Simulation summary

formula  space group  system  functional  remark  result
BiScO₃(001) surface  P2₁/c  11.3 Å film  HSE06  -  ⟨d_NN⟩ 2.069 Å; slab thickness d between the centres of the outermost atoms 9.915 Å; shortest interatomic contact 1.967 Å
Al₃Co₃Ti₂  P4mm  neutral V_Al center (12-fold site), 32-atom cell, from the pure elements  LDA  doubtful: it includes the strain energy of another functional's geometry  ΔE_f 2.4 eV
CuScSe₂  -  (110)-cut slab, about 11 Å thick (on the ordered crystal's own axes), with S for the outermost Se  HSEsol  -  VBM depth below vacuum 5.7 eV
ZrTe  P4/nmm  sheet, 1 layer  HSE06+D3(BJ)  -  computed band gap 0.0 eV
Zr₃NO  R-3  neutral Zrᵢ center, 30-atom cell  r2SCAN  -  maximum host-atom displacement Δr_max 1.672 Å
CrCo2  Cmcm  -  TM  -  computed band gap 0.0 eV
GaAlAg₆Mg₈  I4/mmm  -  SevenNet-l3i5 (machine-learned potential)  -  enthalpy of formation -0.2 eV per atom
HfZr3S8  P2/m  sheet, 1 layer  HSE06+BSE  -  binding energy of the lowest zero-momentum exciton 0.621 eV